Computed values

Task: estimate the DFT-LDA result for a (1 0 0) slab of Ga3PdLa [I-4m2] (thickness t = 8.5 Å) (remark: doubtful).
Answer: vertical distance between the film's topmost and bottommost nuclei 7.041 angstrom and minimum interatomic distance 2.445 angstrom

Q: What does DFT (PBE) give for the (10-10) surface of AgHF2 [R-3m] (7.8 Å film)?
A: The vertical distance between the film's topmost and bottommost nuclei is 6.532 angstrom and the minimum interatomic distance is 1.005 angstrom.

Q: What does DFT (PBE) give for a (11-20) slab of α-aluminum hydride (thickness t = 4.5 Å)?
A: The vertical distance between the film's topmost and bottommost nuclei is 4.538 angstrom and the minimum interatomic distance is 1.589 angstrom.

Task: estimate the DFT (PBE) result for the (110) surface of LiCuH2 [I-42d] (9.0 Å film).
Answer: vertical distance between the film's topmost and bottommost nuclei 8.018 angstrom and minimum interatomic distance 1.599 angstrom

Task: estimate the r2SCAN meta-GGA result for a (0 0 1) slab of lithium nitride hydride [I4_1/a] (thickness t = 4.9 Å).
Answer: vertical distance between the film's topmost and bottommost nuclei 4.099 angstrom

Q: What does DFT (PBEsol) give for the (11-20) surface of TaWN2 [P3m1] (9.1 Å film)?
A: The vertical distance between the film's topmost and bottommost nuclei is 8.055 angstrom.

Q: What does DFT (PBEsol) give for a (10-10) slab of calcium nitride hydride [P-3m1] (thickness t = 6.0 Å)?
A: The vertical distance between the film's topmost and bottommost nuclei is 4.444 angstrom and the minimum interatomic distance is 2.398 angstrom.

Q: What does DFT (PBE) give for a (0001) slab of low quartz (silica) (thickness t = 18.4 Å)?
A: The vertical distance between the film's topmost and bottommost nuclei is 17.68 angstrom and the minimum interatomic distance is 1.533 angstrom.

Task: estimate the r2SCAN meta-GGA result for a (1 0 0) slab of LaSH [P4/nmm] (thickness t = 16.3 Å).
Answer: vertical distance between the film's topmost and bottommost nuclei 14.67 angstrom and minimum interatomic distance 2.352 angstrom

Q: What does DFT-LDA give for the (100) surface of CuH2 [P42/mnm] (12.5 Å film)?
A: The vertical distance between the film's topmost and bottommost nuclei is 12.37 angstrom and the minimum interatomic distance is 1.621 angstrom.

Task: estimate the DFT (PBE) result for a (11-20) slab of Ga2SrH2 [P-3m1] (thickness t = 8.9 Å).
Answer: vertical distance between the film's topmost and bottommost nuclei 6.793 angstrom and minimum interatomic distance 1.741 angstrom

Task: estimate the r2SCAN meta-GGA result for a (1 1 0) slab of Hg2K [Imma] (thickness t = 10.8 Å).
Answer: vertical distance between the film's topmost and bottommost nuclei 10.10 angstrom

Q: What does DFT (PBE) give for a (0 0 1) slab of nickel oxide [Fm-3m] (thickness t = 4.2 Å) (remark: not the ground state)?
A: The vertical distance between the film's topmost and bottommost nuclei is 2.073 angstrom.

Task: estimate the DFT (PBEsol) result for a (0 0 1) slab of clinocervantite (antimony tetroxide) (thickness t = 6.5 Å).
Answer: vertical distance between the film's topmost and bottommost nuclei 5.585 angstrom

Q: What does r2SCAN meta-GGA give for a (0 0 1) slab of rock-salt ytterbium monosulfide (thickness t = 14.1 Å)?
A: The vertical distance between the film's topmost and bottommost nuclei is 11.23 angstrom.

Q: What does r2SCAN meta-GGA give for a (1 1 0) slab of strontium hydride [Fm-3m] (thickness t = 8.3 Å)?
A: The vertical distance between the film's topmost and bottommost nuclei is 6.183 angstrom and the minimum interatomic distance is 2.425 angstrom.

Q: What does DFT (PBE) give for a (1 1 0) slab of B2 cesium hydride (thickness t = 10.9 Å)?
A: The vertical distance between the film's topmost and bottommost nuclei is 8.165 angstrom and the minimum interatomic distance is 3.192 angstrom.

Task: estimate the DFT (PBEsol) result for the (100) surface of HInO2 [Pmn21] (9.9 Å film).
Answer: vertical distance between the film's topmost and bottommost nuclei 8.524 angstrom and minimum interatomic distance 1.069 angstrom

Task: estimate the DFT (PBEsol) result for the (11-20) surface of ZrSiC2 [P63mc] (8.2 Å film).
Answer: vertical distance between the film's topmost and bottommost nuclei 6.900 angstrom

Task: estimate the DFT (PBE) result for a (1 0 0) slab of cotunnite-type calcium hydride [Pnma] (thickness t = 14.8 Å).
Answer: vertical distance between the film's topmost and bottommost nuclei 13.86 angstrom and minimum interatomic distance 2.175 angstrom

Task: estimate the DFT (PBEsol) result for a (1 1 0) slab of calcium hydride fluoride [F-43m] (thickness t = 7.6 Å).
Answer: vertical distance between the film's topmost and bottommost nuclei 5.877 angstrom and minimum interatomic distance 2.216 angstrom

Task: estimate the DFT (PBEsol) result for a (11-20) slab of AlSrGeH [P3m1] (thickness t = 8.5 Å).
Answer: vertical distance between the film's topmost and bottommost nuclei 8.718 angstrom and minimum interatomic distance 1.667 angstrom

Q: What does DFT (PBE) give for a (11-20) slab of MoTiNH [R3m] (thickness t = 7.4 Å)?
A: The vertical distance between the film's topmost and bottommost nuclei is 6.006 angstrom and the minimum interatomic distance is 1.912 angstrom.

Q: What does DFT (PBEsol) give for a (11-20) slab of bismuth ferrite [R3c] (thickness t = 10.9 Å) (remark: not the ground state)?
A: The vertical distance between the film's topmost and bottommost nuclei is 10.31 angstrom and the minimum interatomic distance is 1.771 angstrom.